Calculated properties

r2SCAN predicts that Cs4Cu2PSb (Amm2) has a G_Hill of 6.17 GPa, an E_VRH of 16.59 GPa, a Poisson's ratio (Hill) of 0.344, a longitudinal sound velocity vl (polycrystalline) of 2.374 km s⁻¹ and a shear sound speed (polycrystalline) of 1.159 km s⁻¹.

PET-MAD-S 1.6 (machine-learned potential) predicts that Hf5Ga2N3 (R-3m) has a G_Hill of 112.0 GPa, an E_VRH of 275.0 GPa, a c11 of 305.2 GPa, a c12 of 91.08 GPa, a c13 of 107.1 GPa and a c33 of 291.6 GPa.

MACE-MPA-0 (machine-learned potential) predicts that Hf3Ti2C2N3 (R3m) has a G_Hill of 170.2 GPa, an E_VRH of 418.2 GPa, a c11 of 499.8 GPa, a c12 of 149.2 GPa, a c13 of 144.6 GPa and a c33 of 436.7 GPa.

PET-OMat-S (machine-learned potential) predicts that cobalt(II) titanate (Pnma) has a G_Hill of 78.68 GPa, an E_VRH of 207.7 GPa, a Poisson's ratio (Hill) of 0.320, a longitudinal sound velocity vl (polycrystalline) of 7.665 km s⁻¹, a shear sound speed (polycrystalline) of 3.945 km s⁻¹ and a ΘD (elastic) of 607.1 K. Experiment gives CoTiO3 (ilmenite structure, R-3) a longitudinal speed of sound of 7.37 km/s (polycrystal).